| formula | system | theory | lowest optical phonon at the zone centre (negative if imaginary) [cm⁻¹] |
|---|---|---|---|
| body-centered tetragonal zinc oxide | +2% uniaxial strain along [001] | GGA-PBE | 50.92 |